orthorhombic CoNbAs (space group Pnma)
functional: r²SCAN
ρλ along the worst axis: 31.3 ×10⁻¹⁶ Ω m²
degree of transport spin polarisation: 41 %

tetragonal ZnRu4Ti5 (space group P4/mmm)
functional: r²SCAN
ρλ along the worst axis: 44.3 ×10⁻¹⁶ Ω m²

tetragonal Pt2Y2La (space group P4/mbm)
functional: r²SCAN
ρλ along the worst axis: 18.0 ×10⁻¹⁶ Ω m²

Sr2NiPtO6 (space group P21/c)
functional: r2SCAN+U
ρλ along the worst axis: 79.4 ×10⁻¹⁶ Ω m²
degree of transport spin polarisation: -100 %